Computed values

DD-PBE0 on HSE06 geometries run on aluminium nitride, Zn_Al-Li_Al complex, charge -1, spin 1, about Cs symmetry, nucleus: Al with 4 N at 1.87 to 1.91 Å, 1.91 Å from the atom with the most spin (remark: the isotropic part lacks core polarization) finished: isotropic hyperfine parameter a for ²⁷Al = -12.2 MHz, ²⁷Al dipolar hyperfine coupling b (A_∥ = a_iso + 2b) = 0.66 MHz
DD-r2SCAN run on cubic Y2O3 [Ia-3], vacancy of Y, on the Y site with 6 O neighbours at a mean 2.28 Å, net spin 1 μB at charge -2 and 0 μB at charge -3 (remark: one charge is never the lowest (negative U); the host also self-traps holes; from an extrapolated curve; such barriers missed their lab check, and real ones can be far lower) finished: hole capture barrier E_b (classical, CCD, initial charge state q = -3) = 0.30 eV
HISS run on 4H-carborundum, point defect Al_C, quasi-cubic C site, spin moment 0 μB in charge state +5 and 1 μB in charge state +4 (remark: it has rearranged away from the named sites; an unsure charge correction; such values missed their lab check) finished: photoluminescence linewidth at 0 K for recombination of a conduction-band electron with the defect in charge state +5 = 0.42 eV
DFT (r2SCAN) run on AgAlP2S6 (monolayer, CuInP2S6-type), relaxed from a polar start, dipole pointing up (remark: the same calculation in r2SCAN+rVV10 missed its lab check; it has no polar well) finished: z of the mobile cation relative to the layer's middle = 0.001 angstrom
DD-r2SCAN run on alpha-quartz silicon(IV) oxide [P3221], Vac_O-Mg_Si complex, spin magnetic moments of 1 and 0 μB in charge states -1 and -2, respectively, metastable in charge state -2 (remark: such barriers missed their lab check, and real ones can be far lower) finished: classical barrier to electron trapping by the defect in charge state -1, from configuration-coordinate curves = 0.23 eV, activation barrier for capture of an electron at charge -1, Marcus model = 0.27 eV
r2SCAN on r2SCAN+rVV10 geometries run on non-crystalline GeSe2, reaction Se-Se + H2 → Se-H + H-Se of one molecule with one Se-Se bond, lowest obtained in a survey of bonds of the same type (remark: the same calculation in r2SCAN+rVV10 missed its lab check on reaction energies; a learned potential made the glass) finished: ΔE_rxn (vs. free molecule + empty glass, negative = favourable) = -0.23 eV
hybrid DFT (HSE06) run on hafnium(IV) oxide [Pca21], point defect Sc_Hf, charge 0, spin 1/2, about C1 symmetry, nucleus: Hf with 7 O at 2.03 to 2.25 Å, 2.25 Å from the atom with the most spin (remark: a lower, rearranged state exists; the electron may be partly the host's own) finished: net unpaired spin inside the atomic Voronoi polyhedron = -0.011 electrons, p-projected spin magnetization within the atom's PAW sphere = -0.001 electrons, N_d↑ − N_d↓ in the atom's PAW sphere = -0.011 electrons
DFT (LDA) run on cation-codoped polar orthorhombic HfO2 containing Ba (6.25% of cation sites) and W (6.25% of cation sites), stress-free, one Hf28Ba2W2O64 SQS, monodomain, 1 = long axis, 3 = polarization direction with fluorite as the nonpolar reference (remark: not checked against measurements; uncertain, as one strain is very soft) finished: piezoelectric strain constant d33 = -3.8 pm/V, piezoelectric strain constant d31 = -3.8 pm/V, piezoelectric strain constant d32 = -0.3 pm/V, piezoelectric strain constant d15 = -2.1 pm/V, piezoelectric strain constant d24 = 9.5 pm/V